gaseous RhCl(PF3)2, p = 10 Pa, p(N2) = 100 Pa
functional: ωB97M(2)//PBE0-D3(BJ)
remark: not checked against measurements
equilibrium monomer fraction at 100 °C (log10, fraction of formula units): -11.4
equilibrium monomer fraction at 200 °C (log10, fraction of formula units): -7.4
equilibrium monomer fraction at 300 °C (log10, fraction of formula units): -4.8